Calculated properties

Mg on Ga's site with added H near the interface of SiO2 on the polar faces of GaN, 3.5 Å into the GaN from interface 1, the Ga face, (0001), of GaN against SiO2 | DFT (r2SCAN) (remark: one site in one model; not checked against measurements) | H binding energy, E<sub>F</sub> at the valence band top of GaN, reference interstitial H 4.8 Å into GaN, positive when bound 0.99 eV | binding energy (positive if bound) relative to interstitial H 4.8 Å into the GaN, Fermi level at mid-gap of GaN 0.99 eV | dissociation energy to interstitial H 4.8 Å inside the GaN, Fermi level at the bottom of the GaN conduction band 0.71 eV